Q: What does HISS give for a substitutional palladium impurity (Pd(Ge)) in germanium-I (net spin 1 μB at charge -1 and 0 μB at charge -2) (remark: the spin is unsure; this method missed its lab check)?
A: The transition level above valence band (-1/-2) is 0.82 eV and the transition level below conduction band (-1/-2) is 0.25 eV.

Q: What does r2SCAN with HSE06 band edges give for gold replacing aluminum (Au(Al)) in Ga₃AlP₄ in P4̄3m (an ordered alloy) (remark: spin-orbit coupling matters here, and is left out; less sure for a partly filled d or f shell)?
A: The transition level above valence band (+1/0) is 0.31 eV, the transition level below conduction band (+1/0) is 1.98 eV, the transition level above valence band (0/-1) is 0.86 eV, the transition level below conduction band (0/-1) is 1.42 eV, the transition level above valence band (-1/-2) is 1.23 eV and the transition level below conduction band (-1/-2) is 1.06 eV.

Q: What does r2SCAN meta-GGA give for S on Si's site next to interstitial Ni in diamond cubic Si in Fd-3m (in its lowest form at each charge)?
A: The transition level above valence band (+2/+1) is 0.16 eV, the pressure coefficient of the transition level's height above the valence band (+2/+1) is -7 meV/GPa and the pressure coefficient of the transition level's depth below the conduction band (+2/+1) is -11 meV/GPa.

Task: estimate the r2SCAN+rVV10 result for adjacent phosphorus substituents on two selenium sites of the same plane in free-standing monolayer 2H-WSe₂ (remark: such values missed their lab check).
Answer: transition level above valence band (0/-1) 0.47 eV, transition level below conduction band (0/-1) 1.23 eV, transition level relative to the vacuum level (0/-1) -4.87 eV, transition level above valence band (-1/-2) 1.42 eV, transition level below conduction band (-1/-2) 0.28 eV and transition level relative to the vacuum level (-1/-2) -3.92 eV